Computed values

We ran r²SCAN on a-Al0.53Si0.34Y0.13O1.67 (remark: a learned potential made the glass) and found that its εs is 7.251.

We ran r2SCAN+rVV10 on a-Hf0.36La0.26Si0.26Ti0.12O1.87 (remark: a learned potential made the glass; this method failed its lab check; its conductivities tend to be low) and found that its thermal conductivity at 100 K from Allen-Feldman theory is 0.348 W m-1 K-1, its thermal conductivity at 150 K from Allen-Feldman theory is 0.471 W m-1 K-1, its thermal conductivity at 200 K from Allen-Feldman theory is 0.561 W m-1 K-1, its thermal conductivity at 250 K from Allen-Feldman theory is 0.627 W m-1 K-1, its thermal conductivity at 400 K from Allen-Feldman theory is 0.736 W m-1 K-1 and its thermal conductivity at 500 K from Allen-Feldman theory is 0.771 W m-1 K-1.